Calculated properties

orthorhombic Cd3Se4Zn [Amm2, No. 38], neutral vacant zinc site, supercell of 32 atoms by r2SCAN+D4 -> computed largest energy gap near the Fermi level 1.323 eV, computed energy gap between occupied and unoccupied states 0.000 eV
orthorhombic Al5Ga2P7 [Imm2, No. 44] by DFT-LDA -> computed largest energy gap near the Fermi level 1.410 eV, computed energy gap between occupied and unoccupied states 1.410 eV